DFT results

When the gas-phase reaction MoO2Br2 + Si(OH)(NH2)3 → MoO(OSi(NH2)3)(OH)Br2 (second reactant: a molecular model of a silanol on nitride; surface modeled: silicon nitride) is calculated with r2SCAN-D4//ωB97X-D3(BJ) (remark: not checked against measurements; the new group bends back onto the metal, which a surface may not allow), the reaction enthalpy at 298 K is -55.7 kJ/mol.

We ran r2SCAN-D4//ωB97X-D3(BJ) on the vapor-phase conversion of MoO$_{2}$Cl$_{2}$ and SiH$_{2}$Cl$_{2}$ into MoH(O)$_{2}$Cl and SiHCl$_{3}$ by exchange of ligands (remark: not checked against measurements) and found that its reaction enthalpy at 298 K is 43.8 kJ/mol.

We ran ωB97M-V//PBE0-D3(BJ) on the gas-phase reaction Zr(NHMe)4 → ZrH(NHMe)3 + HN=CH2 (remark: not checked against measurements) and found that its reaction enthalpy at 298 K is 198.6 kJ/mol, its Gibbs energy of reaction at 298 K and 1 bar is 154 kJ/mol, its Gibbs energy of reaction at 500 K and 1 bar is 123 kJ/mol and its Gibbs energy of reaction at 700 K and 1 bar is 92 kJ/mol.

When the gas-phase reaction SiClF3 → SiF3 + Cl is calculated with ωB97M-V//PBE0-D3(BJ), the reaction enthalpy at 298 K is 497.4 kJ/mol.